Simulation summary

* AlMe2Cl adsorbed on α-cristobalite SiO2(101) with 4.9 single silanols per nm², not dissociated, surface concentration 0.61E14 cm-2: ωB97M-V//r²SCAN+rVV10 (remark: the same calculation in r2SCAN+rVV10 missed its lab check) adsorption energy (against half a free [AlMe2Cl]2 molecule) -0.71 eV
* AlCl3 on NH2/H-terminated Si(100)-(2×1), one of each per dimer, with the NH2 groups all on one side of the dimer row, not dissociated, surface concentration 0.85E14 cm-2: HSE06-D3//r²SCAN+rVV10 (remark: not checked against measurements) adsorption energy (against half a free Al2Cl6 molecule) -1.52 eV
* one CO2 molecule on free-standing monolayer h-BN with a six-atom hole (one ring) whose 6 rim atoms each carry one H: r²SCAN+rVV10 (remark: r2SCAN+rVV10 missed its lab check on the few such cases measured; the molecule can also react with the sheet) adsorption energy (in its physisorption well, negative if bound) -0.202 eV
* 2×2-reconstructed GaN(0001) surface with N adatoms and H coverage, reaction GaCl(g) → GaCl* (adsorption of a growth species), surface cell area 1.05 nm²: RPBE//r²SCAN+rVV10 (remark: not checked against measurements; a bond of the slab itself opens) adsorption energy (negative if bound) -0.82 eV
* AlMe3 adsorbed on fluorinated monoclinic HfO2(-111), with 18.3 F per nm², coverage 0.76 per nm², intact: rev-vdW-DF2//r²SCAN+rVV10 (remark: not checked against measurements; partly dissociated, with a bond stretched by over 18%; the surface is metastable, as it has a lower form; at best metastable, as a reacted form is lower in r2SCAN+rVV10; a bond of the surface opens) adsorption energy (against half a free Al2Me6 molecule) -0.18 eV
* adsorbed S atom on the Ir(100) surface, 1.7 sulfur atoms per square nanometre, energetically most favourable site: RPBE on rescaled rev-vdW-DF2 geometries (remark: the same calculation in rev-vdW-DF2 missed its lab check on pure metals; the real surface reconstructs, unlike this one) adsorption energy (S taken from gaseous H2S minus H2, negative if exothermic) -2.29 eV
* Al(CH3)3 on Ge(111) with every top-layer Ge atom capped by one Cl, not dissociated, surface concentration 0.80E14 cm-2: rev-vdW-DF2//r²SCAN+rVV10 (remark: not checked against measurements) adsorption energy (against half a free Al2Me6 molecule) 0.11 eV
* AlMe2Cl adsorbed on AlN(0001), with OH on three in four of the top Al atoms and H2O on the rest, not dissociated, surface concentration 1.00E14 cm-2: rev-vdW-DF2//r²SCAN+rVV10 (remark: not checked against measurements; the slab has an unscreened polarization field; the surface is metastable, as it has a lower form) adsorption energy (against half a free [AlMe2Cl]2 molecule) -0.94 eV